[PBEsol] ZrHf4BN4 (I4/m): DOS near EF (about ±0.4 eV) = 0.251 states/eV per atom, mixing energy relative to Hf5BN4 and Zr5BN4 in the I4/m structure = 1.071 meV/atom
[LDA] Al3Cu3NbTa (P4mm): DOS near EF (about ±0.4 eV) = 0.559 states/eV per atom
[PBEsol] AlGaTi4N2 (P-6m2), neutral O interstitial, 32 atoms/cell: DOS near EF (about ±0.4 eV) = 0.417 states/eV per atom
[optPBE-vdW] Pb3CuNb12 (Fm-3): DOS near EF (about ±0.4 eV) = 1.261 states/eV per atom
[AM05] Rh5Ge2Si (Pbam), In substituting for Si, 1 in 4: DOS near EF (about ±0.4 eV) = 0.543 states/eV per atom
[SOGGA11] In5NiRh4 (P4/mmm), Al substituting for In (site 1 of 3), 1 out of 20: DOS near EF (about ±0.4 eV) = 0.459 states/eV per atom
[r2SCAN] MnFeSi2 (P4/mmm), neutral Fe vacancy, 32-atom cell (remark: doubtful: the cells may be in different spin or electronic states, so their differences needn't come from the stated change): DOS near EF (about ±0.4 eV) = 0.527 states/eV per atom, net μ_spin per cell = 5.741 μ_B
[r2SCAN] PdSc (Pm-3m): DOS near EF (about ±0.4 eV) = 0.636 states/eV per atom
[HSE06] V2Ru (I4/mmm), neutral B interstitial, 27-atom cell: DOS near EF (about ±0.4 eV) = 0.594 states/eV per atom
[r2SCAN] NiPtCo2Fe6 (P4mm), Al substituting for Fe (next to 8 Fe), with 16.7% aluminum: DOS near EF (about ±0.4 eV) = 0.600 states/eV per atom, spin polarization near EF = -52.23 %, net μ_spin per cell = 18.14 μ_B, largest on-site spin moment = 3.095 μ_B
[MS-PBEl] IrTa (Pmma): DOS near EF (about ±0.4 eV) = 0.751 states/eV per atom
[r2SCAN] Ca5Sr3 (Cmmm), Y substituting for Sr (next to 10 Ca and 2 Sr), with 8.33% yttrium: DOS near EF (about ±0.4 eV) = 1.169 states/eV per atom